Calculated properties

a-InGaZnO4 (low density, 5.53 g/cc), O atom (neighbours Ga at 1.81 Å (which has 4 O), Zn at 1.97 Å (4 O), In at 2.15 Å (5 O); 2.81 Å from the defect) at an O vacancy (charge +1; the missing O was bonded to 2 In and 1 Ga; nearest metals Ga at 1.3 Å, In at 1.9 Å, In at 2.7 Å, Ga at 3.3 Å and Zn at 3.6 Å) by r2SCAN (remark: a learned potential made the glass; this form is never the stable one in HSE06) -> atomic s spin population ρ_s in the PAW sphere 0.003 electrons, p-projected spin density integrated over the atomic PAW sphere 0.052 electrons